amorphous In-Ga-Zn oxide (In:Ga:Zn = 1:4:1), O atom (bonded to 1 In and 2 Ga; 3.86 Å from the defect) at interstitial H (charge -1; as H on metal; nearest metals Ga at 1.6 Å, Ga at 2.5 Å, In at 2.7 Å, Ga at 2.9 Å and Ga at 3.4 Å) by r2SCAN (remark: such values missed their lab check; a learned potential made the glass; usually not the lowest form at this charge) -> C_Q (e²qQ/h) of ¹⁷O 6.40 MHz, ηQ 0.22
silanol-terminated α-cristobalite SiO2(101) (4.9 single silanols/nm²) with 1.2 OH/nm² replaced by Cl, reaction OH(surface) + 1/2 Cl2(g) → Cl(surface) + 1/2 O2(g) + 1/2 H2(g), 1.63 nm² cell by RPBE//r²SCAN+rVV10 (remark: not checked against measurements) -> mean reaction energy between zero coverage and this coverage 1.59 eV
bare (0001) face of ruthenium, reaction Hf(NO3)4 → Hf(NO3)4* (between the inhibitors) at a full inhibitor layer of acetylacetone (enol) (bound by Hacac → C5H7O2* + ½ H2; 2.5 per nm²), 1.57 nm² cell by r²SCAN+rVV10 (remark: not checked against measurements; the adsorbed precursor is ionized, so this holds only at about one per cell; the inhibitors move aside, over an unknown barrier; the top may be a constrained point on the way into the layer) -> activation energy from the adsorbed state 0.66 eV
(100)-oriented HfF4 surface, reaction Hf* + 4 F* + SiBr4(g) → Hf vacancy + HfF3Br(g) + SiFBr3(g) at a top Hf atom (originally bonded to 6 F), 1.52 nm² cell by RPBE//r²SCAN+rVV10 (remark: r2SCAN+rVV10 missed its lab check on which materials etch) -> total reaction energy per atom removed 0.56 eV
low-density non-crystalline InGaZnO4 (mass density 5.53 g/cm³), O vacancy (charge +1; the missing O was bonded to 3 In; nearest metals In at 1.9 Å, In at 2.0 Å, In at 2.6 Å, Ga at 2.9 Å and In at 3.1 Å) by HSE06 (remark: not checked against measurements; a learned potential made the glass) -> energy of charge state q minus the mean energy of states q−1 and q+1 (q is never stable when positive) 0.38 eV
gas-phase reaction Al(NMe2)2 → Al(NMe2) + NMe2 by a collision-limit estimate on PBE0-D3(BJ) (remark: not checked against measurements) -> upper-limit estimate of log10(k∞ / s⁻¹) at T = 200 °C -2.7, upper-limit estimate of log10(k∞ / s⁻¹) at T = 300 °C 1.0, upper-limit estimate of log10(k∞ / s⁻¹) at T = 400 °C 3.7
the gas-phase dissociative electron attachment e⁻ + TeO3 → TeO2 + O⁻ by ωB97M-V//ωB97X-D3(BJ) (remark: not checked against measurements) -> 0 K thermochemical threshold energy 0.23 eV
the gas-phase dissociative ionization e⁻ + SnMe3(CF3) → SnMe2(CF3)⁺ + CH3 + 2 e⁻ by B2GP-PLYP-D3(BJ)//ωB97X-D3(BJ) (remark: not checked against measurements) -> 0 K thermochemical threshold energy 10.08 eV